Simulation summary

* NbMoS2Se2 in Pm, As substituting for Se (site 4 of 4), 1 in 8: r²SCAN (remark: doubtful: it includes the strain energy of another functional's geometry) substitution energy E_sub 1.75 eV
* CaCu₂O₃ in Pmmn, #59, substitutional Mg impurity at the Ca site, sublattice concentration 1/8: r²SCAN substitution energy E_sub 0.94 eV
* Cs₂PdTe₂ in Pbam, #55, substitutional Au impurity at the Pd site, sublattice concentration 1/8: PET-OMAD-S (machine-learned potential) substitution energy E_sub 0.55 eV
* SnHfSe₃ in P1̄, #2, substitutional Ta impurity at the Hf site, sublattice concentration 1/6: PET-OMat-S (machine-learned potential) (remark: doubtful: it includes the strain energy of another functional's geometry) substitution energy E_sub 2.20 eV
* Ba₅Ga₅Sn in P6̄m2, #187, substitutional Hf impurity at the Ba site (14-fold site), sublattice concentration 1/15: r2SCAN+SOC (remark: doubtful: it includes the strain energy of another functional's geometry) substitution energy E_sub 2.21 eV
* ordered InP₀.₇₅Sb₀.₂₅ in Amm2, #38, substitutional As impurity at the Sb site, sublattice concentration 1/4: r²SCAN substitution energy E_sub -0.53 eV
* KScS₂ in R3̄m, #166, substitutional As impurity at the S site, sublattice concentration 1/14: MACE-MPA-0 (machine-learned potential) substitution energy E_sub 2.45 eV
* SrCoGa₅ in P4/mmm, #123, substitutional Ba impurity at the Sr site, sublattice concentration 1/4: HSE06 substitution energy E_sub 0.79 eV
* YB4 in P4/mbm, Zr substituting for Y, 1 in 8: PBEsol substitution energy E_sub 0.95 eV
* ZnTa2O6 in P42/mnm, Ge substituting for Zn, 1 in 4: r²SCAN substitution energy E_sub 2.23 eV
* Y₂Pt₄Ga₃Si in C222, #21, substitutional In impurity at the Ga site (4-fold site), sublattice concentration 1/9: r²SCAN substitution energy E_sub 0.99 eV
* Hf₂ZrCo₃ in P4/mmm, #123, substitutional Ni impurity at the Co site (14-fold site), sublattice concentration 1/12: r²SCAN substitution energy E_sub 0.18 eV
* Pd3In7 in Im-3m, Na substituting for In (7-fold site), 1 in 28: LDA (remark: doubtful: it includes the strain energy of another functional's geometry) substitution energy E_sub 0.75 eV
* Nb3Te4 in P63/m, S substituting for Te (6-fold site), 1 in 16: HSE06 substitution energy E_sub -0.82 eV
* ordered Hf₀.₅Ti₀.₅WSi₂ in Pm, #6, substitutional Sb impurity at the Si site (site 1 of 4), sublattice concentration 1/16: MACE-MPA-0 (machine-learned potential) (remark: doubtful: it relaxed to a cell whose proportions differ from the given one's by over 8%) substitution energy E_sub 1.93 eV
* Pt₃Al in P4/mbm, #127, substitutional Si impurity at the Pt site (site 3 of 3), sublattice concentration 1/24: r²SCAN substitution energy E_sub -0.66 eV
* hexagonal YSi₂, substitutional Ag impurity at the Y site, sublattice concentration 1/8: LDA (remark: doubtful: it includes the strain energy of another functional's geometry) substitution energy E_sub 3.85 eV
* Ca₂PtPdSn₄ in Amm2, #38, substitutional Ag impurity at the Pd site, sublattice concentration 1/4: HSE06 substitution energy E_sub 1.69 eV
* Nb5V in C2/m, Hf substituting for Nb (site 3 of 3), 1 in 20: HSE06 substitution energy E_sub 0.47 eV
* ordered CaAuP₀.₅Sb₀.₅ in P3m1, #156, substitutional S impurity at the Sb site, sublattice concentration 1/9: vdW-DF-C09 (remark: doubtful: it includes the strain energy of another functional's geometry) substitution energy E_sub -0.73 eV
* MoP in P3m1, In substituting for Mo, 1 in 18: r²SCAN substitution energy E_sub 4.21 eV
* Y₆PdCu₅ in Cmmm, #65, substitutional Pt impurity at the Cu site (site 2 of 3), sublattice concentration 1/15: BEEF-vdW (remark: doubtful: it includes the strain energy of another functional's geometry) substitution energy E_sub -1.97 eV
* ordered Sn₀.₁₂₅Ge₀.₆₂₅Si₀.₂₅ in I4̄, #82, substitutional Al impurity at the Sn site, sublattice concentration 1/5: r²SCAN substitution energy E_sub 0.08 eV
* orthorhombic MgSiN2 in Pna21, Rh substituting for Mg, 1 in 8: PBEsol substitution energy E_sub 4.95 eV